Calculated properties

compound  symmetry  functional  optimally tuned αSR [%]  Wannier spread Ω of the orbital used for tuning [Å²]
AlSbO4  P-421m  an optimally tuned hybrid (PBE-based)  30.7  0.89